Task: estimate the r2SCAN+rVV10 result for the reaction PH* → P* + H* (decomposition of an adsorbed fragment; the group's H moves to a surface Ge atom that is two bonds from its site) bridging the two atoms of one dimer (Ge and Ge) on otherwise clean Ge(001)-2×1 (2.56 nm² cell) (remark: other bonds change too; the surface rearranged as it relaxed).
Answer: d(H–Ge) at the TS (bond formed) 1.66 angstrom, transition-state interatomic distance of the P–H bond broken in the reaction 2.24 angstrom and lower bound on ν_imag at the transition state 592 cm^-1